{"compound": "tetragonal SrInVO4", "space_group": "No. 107", "method": "DFT-r2SCAN", "volumetric mass density [g/cm3]": 5.726, "mean nearest-neighbour (NN) spacing [Å]": 2.085, "a-axis lattice constant [Å]": 3.802, "c-axis lattice parameter [Å]": 12.73, "average nearest-neighbor distance at the 6-coordinate V site [Å]": 1.901}
{"compound": "hexagonal SnWS4", "space_group": "No. 187", "method": "rVV10", "volumetric mass density [g/cm3]": 5.742, "mean nearest-neighbour (NN) spacing [Å]": 2.538, "a-axis lattice constant [Å]": 3.427, "c-axis lattice parameter [Å]": 12.25, "average nearest-neighbor distance at the 6-coordinate W site [Å]": 2.493}
{"compound": "cubic Ge5SnN8", "space_group": "No. 216", "method": "DFT-PBE", "volumetric mass density [g/cm3]": 6.496, "mean nearest-neighbour (NN) spacing [Å]": 1.985, "a-axis lattice constant [Å]": 8.468, "average nearest-neighbor distance at the 4-coordinate Sn site [Å]": 2.042}
{"compound": "hexagonal Ba2AgAuAs2", "space_group": "No. 187", "method": "DFT (LDA)", "volumetric mass density [g/cm3]": 7.816, "mean nearest-neighbour (NN) spacing [Å]": 2.868, "a-axis lattice constant [Å]": 4.500, "c-axis lattice parameter [Å]": 8.835, "average nearest-neighbor distance at the 3-coordinate As site [Å]": 2.598}